Calculated properties

[DFT (r2SCAN)] trigonal BeS₄Zn₃ (space group No. 156) (remark: without LO-TO splitting): highest zone-center phonon = 584 cm-1
[DFT (r2SCAN)] tetragonal AtCd₂P (space group No. 122): lowest optical phonon at the zone centre (negative if imaginary) = 27.89 cm⁻¹